| Formula | System | Theory | Remark | Nuclear quadrupole coupling constant C_Q of ¹⁷O [MHz] |
|---|---|---|---|---|
| amorphous InGaZnO4 (cooled at 3 K/ps) | O atom (bonded to 2 Ga and 2 Zn at 1.91 to 2.19 Å), defect-free, quenched sample 3 | HSE06 on r2SCAN geometries | such values missed their lab check; a learned potential made the glass | -3.37 |